Calculated properties

| Formula | Space group | Case | Method | Remark | Isotropic ⁷⁵As hyperfine coupling a [MHz] | Axial ⁷⁵As hyperfine coupling b (A∥ = a + 2b) [MHz] |
|---|---|---|---|---|---|---|
| zinc-blende GaAs | F-43m | interstitial H, charge 0, spin 1/2, about C3v symmetry, nucleus: As with 4 Ga at 2.43 to 2.45 Å, 4.58 Å from the atom with the most spin, mean of 3 alike | r²SCAN on HSE06 geometries | this charge is never the stable one; the isotropic part lacks core polarization; in a test radical the isotropic part was over 25% off the all-electron value | 48.2 | 7.93 |